First-principles data

Compound & Symmetry & Functional & ΔH_f [eV/atom] \\
\hline
PtAlSn & F-43m & HSE06 & -0.78 \\